compound, symmetry, system, functional, remark, smallest-magnitude principal component of A(²⁷Al) [MHz], intermediate-magnitude principal value of the ²⁷Al hyperfine tensor [MHz], largest-magnitude principal value of the ²⁷Al hyperfine tensor [MHz]
alpha-Al2O3, R-3c, "Hf on Al's site next to interstitial O, charge +2, spin 1/2, about C1 symmetry, nucleus: Al with 6 O at 1.75 to 1.93 Å, 1.78 Å from the atom with the most spin", DFT-HSE06, the isotropic part lacks core polarization, -22.4, -25.1, -25.5
AlN (aluminium nitride), -, "defect pair of a S-for-N substitution and a Zn-for-Al substitution, charge +1, spin 1/2, about Cs symmetry, nucleus: Al with 4 N at 1.87 to 1.91 Å, 1.91 Å from the atom with the most spin, mean of 2 alike", DFT-HSE06, the isotropic part lacks core polarization, -22.4, -25.5, -26.3